[ωB97X-D3(BJ)] product complex of the gas-phase ligand exchange Ru(acac)2(CO)2 + Al(CH3)3 → Ru(acac)(CH3)(CO)2 + Al(acac)(CH3)2, singlet; acac: acetylacetonate: Al–O distance (bond formed in the reaction) = 1.87 Å, MBO(Al–O) for the bond formed during the reaction = 1.20
[ωB97X-D3(BJ)] gas-phase Ta(CH3O)5 + Al(CH3)3 ligand-exchange product complex before dissociation into Ta(CH3O)4(CH3) and Al(CH3O)(CH3)2, S = 0: Al–O distance (bond formed in the reaction) = 1.83 Å, MBO(Al–O) for the bond formed during the reaction = 0.66